[DFT (LDA)] a parallel bilayer of WS2 in AbA BcB stacking, sites lettered from the bottom, anions in capitals, doped by two symmetric gates, carriers at 300 K, atoms held fixed (remark: not checked against measurements; rough if the carriers fill a light pocket): Fermi level measured upward from the valence band edge for a 2D hole concentration of 3×10¹³ cm⁻² = -78 meV, Fermi level measured upward from the valence band edge for a 2D hole concentration of 1×10¹³ cm⁻² = -13 meV, Fermi level measured upward from the valence band edge for a 2D hole concentration of 0.3×10¹³ cm⁻² = 28 meV, EF − E_CBM at an electron doping of 0.3×10¹³ cm⁻² = -78 meV, EF − E_CBM at an electron doping of 1×10¹³ cm⁻² = -45 meV, EF − E_CBM at an electron doping of 3×10¹³ cm⁻² = -10 meV
[r²SCAN+rVV10] AbC AcB-stacked antiparallel bilayer PtSe2, stacking read from the bottom up, capitals denote anions, electrostatically doped in a symmetric double-gate geometry, carrier temperature 300 K, ions clamped (remark: not checked against measurements; rough if the carriers fill a light pocket): Fermi level measured upward from the valence band edge for a 2D hole concentration of 3×10¹³ cm⁻² = 11 meV, Fermi level measured upward from the valence band edge for a 2D hole concentration of 1×10¹³ cm⁻² = 45 meV, Fermi level measured upward from the valence band edge for a 2D hole concentration of 0.3×10¹³ cm⁻² = 78 meV, EF − E_CBM at an electron doping of 0.3×10¹³ cm⁻² = -52 meV, EF − E_CBM at an electron doping of 1×10¹³ cm⁻² = -15 meV, EF − E_CBM at an electron doping of 3×10¹³ cm⁻² = 29 meV
[rev-vdW-DF2] 4-layer MoSe2 nanosheet with AbA–BcB–AbA–BcB interlayer registry, stacking read from the bottom up, capitals denote anions, electrostatically doped in a symmetric double-gate geometry, carrier temperature 300 K, ions clamped (remark: not checked against measurements; rough if the carriers fill a light pocket): Fermi level measured upward from the valence band edge for a 2D hole concentration of 3×10¹³ cm⁻² = -56 meV, Fermi level measured upward from the valence band edge for a 2D hole concentration of 1×10¹³ cm⁻² = -9 meV, Fermi level measured upward from the valence band edge for a 2D hole concentration of 0.3×10¹³ cm⁻² = 30 meV, EF − E_CBM at an electron doping of 0.3×10¹³ cm⁻² = -69 meV, EF − E_CBM at an electron doping of 1×10¹³ cm⁻² = -36 meV, EF − E_CBM at an electron doping of 3×10¹³ cm⁻² = -2 meV
[r²SCAN+rVV10] MoS2 (3 layers, stacked AbA BcB CaC), stacking read from the bottom up, capitals denote anions, electrostatically doped in a symmetric double-gate geometry, carrier temperature 300 K, ions clamped (remark: not checked against measurements; rough if the carriers fill a light pocket): Fermi level measured upward from the valence band edge for a 2D hole concentration of 3×10¹³ cm⁻² = -84 meV, Fermi level measured upward from the valence band edge for a 2D hole concentration of 1×10¹³ cm⁻² = -17 meV, Fermi level measured upward from the valence band edge for a 2D hole concentration of 0.3×10¹³ cm⁻² = 25 meV, EF − E_CBM at an electron doping of 0.3×10¹³ cm⁻² = -40 meV, EF − E_CBM at an electron doping of 1×10¹³ cm⁻² = -10 meV, EF − E_CBM at an electron doping of 3×10¹³ cm⁻² = 25 meV
[r²SCAN+rVV10] 3-layer stack of BN in Ab Bc Ab stacking, stacking read from the bottom up, capitals denote anions, electrostatically doped in a symmetric double-gate geometry, carrier temperature 300 K, ions clamped (remark: not checked against measurements; rough if the carriers fill a light pocket): Fermi level measured upward from the valence band edge for a 2D hole concentration of 3×10¹³ cm⁻² = -5 meV, Fermi level measured upward from the valence band edge for a 2D hole concentration of 1×10¹³ cm⁻² = 31 meV, Fermi level measured upward from the valence band edge for a 2D hole concentration of 0.3×10¹³ cm⁻² = 64 meV
[DFT (LDA)] 0°-aligned heterobilayer with a WSe2 bottom layer, a MoSe2 top layer and the stacking sequence AbA BcB, site letters run upward, anions uppercase, layers constrained to equal in-plane lattice constants, doped between two symmetric gate electrodes, Fermi statistics at 300 K, nuclei fixed (remark: not checked against measurements; rough if the carriers fill a light pocket): Fermi level measured upward from the valence band edge for a 2D hole concentration of 3×10¹³ cm⁻² = -52 meV, Fermi level measured upward from the valence band edge for a 2D hole concentration of 1×10¹³ cm⁻² = 1 meV, Fermi level measured upward from the valence band edge for a 2D hole concentration of 0.3×10¹³ cm⁻² = 39 meV, EF − E_CBM at an electron doping of 0.3×10¹³ cm⁻² = -67 meV, EF − E_CBM at an electron doping of 1×10¹³ cm⁻² = -34 meV, EF − E_CBM at an electron doping of 3×10¹³ cm⁻² = 2 meV
[r²SCAN+rVV10] a 3-layer stack of InSe in AbbA CaaC AbbA stacking, sites lettered from the bottom, anions in capitals, doped by two symmetric gates, carriers at 300 K, atoms held fixed (remark: not checked against measurements; rough if the carriers fill a light pocket): Fermi level measured upward from the valence band edge for a 2D hole concentration of 3×10¹³ cm⁻² = 10 meV, Fermi level measured upward from the valence band edge for a 2D hole concentration of 1×10¹³ cm⁻² = 47 meV, Fermi level measured upward from the valence band edge for a 2D hole concentration of 0.3×10¹³ cm⁻² = 80 meV, EF − E_CBM at an electron doping of 0.3×10¹³ cm⁻² = 52 meV, EF − E_CBM at an electron doping of 1×10¹³ cm⁻² = 128 meV, EF − E_CBM at an electron doping of 3×10¹³ cm⁻² = 362 meV
[rev-vdW-DF2] a 3-layer stack of H-MoTe2 in AbA BcB CaC stacking, sites lettered from the bottom, anions in capitals, doped by two symmetric gates, carriers at 300 K, atoms held fixed (remark: not checked against measurements; rough if the carriers fill a light pocket): Fermi level measured upward from the valence band edge for a 2D hole concentration of 3×10¹³ cm⁻² = -1 meV, Fermi level measured upward from the valence band edge for a 2D hole concentration of 1×10¹³ cm⁻² = 29 meV, Fermi level measured upward from the valence band edge for a 2D hole concentration of 0.3×10¹³ cm⁻² = 63 meV, EF − E_CBM at an electron doping of 0.3×10¹³ cm⁻² = -76 meV, EF − E_CBM at an electron doping of 1×10¹³ cm⁻² = -43 meV, EF − E_CBM at an electron doping of 3×10¹³ cm⁻² = -9 meV